Q: What does hybrid DFT (HSE06) give for a neutral iodine-site vacancy (VI) (site 1 of 2) in KBa2TlI6 in R3 (30-site supercell, all Δμ = 0 relative to the elemental phases)?
A: The formation energy E_f is 3.6 eV.